Computed values

Mg2TiSiO6 (R3), -3% uniaxial strain along [1-100], other dimensions held | rigid-ion Morse (force field) | energy relative to the unstrained cell: 10.46 meV/atom | uniaxial stress, positive in tension: -11.70 GPa
RuCoSi$_{4}$ (P4/mmm) | PET-OMat-S (machine-learned potential) | elastic constant C44: 72.79 GPa